DFT results

At the r2SCAN+U level, the (31$\bar{1}$) surface of ErV$_3$O$_9$ (space group C2/c) shows an adsorption energy of CO on a metal or metalloid ion of -1.50 eV.

According to r2SCAN+U, the (12$\bar{1}$) surface of Ag$_2$NiMnO$_4$ (space group P2/c) (on: cation) has an adsorption energy of CO on a metal or metalloid ion of -0.47 eV, an adsorption energy of H2O on a metal or metalloid ion of -0.83 eV and an adsorption energy of CO on a metal or metalloid ion less that of H2O of 0.36 eV.

According to r2SCAN+U, the (110) surface of double perovskite Ba2MnWO6 (space group Fm-3m) (on: cation) has an adsorption energy of CO on a metal or metalloid ion of -0.30 eV.

At the r2SCAN+U level, the (111) surface of Co$_2$Te$_3$O$_8$ (space group C2/c) (on: cation) shows an adsorption energy of CO on a metal or metalloid ion of -0.63 eV, an adsorption energy of H2O on a metal or metalloid ion of -0.91 eV and an adsorption energy of CO on a metal or metalloid ion less that of H2O of 0.28 eV.